crystal  space group  functional  computed band gap [eV]
silver zirconium bromide Ag2ZrBr6  R-3  r2SCAN+rVV10  2.06